W (110), bare, HfCl4 adsorbed on a full inhibitor layer of trimethoxy(propyl)silane (bound by Si(nPr)(OMe)3 → SiC5H13O2* + CH2O* + ½ H2; 2.0 per nm²), less one molecule per cell,, 1.48 nm² supercell
functional: transition-state theory on rev-vdW-DF2//r2SCAN+rVV10
remark: not checked against measurements; the reference layer relaxed to a lower form; with estimated vibrations
activation energy of non-dissociative desorption at 250 °C (Arrhenius): 2.27 eV
log10 of the rate constant for non-dissociative desorption in s⁻¹ at 150 °C: -8.8
log10 of the rate constant for non-dissociative desorption in s⁻¹ at 250 °C: -3.6
log10 of the rate constant for non-dissociative desorption in s⁻¹ at 350 °C: -0.1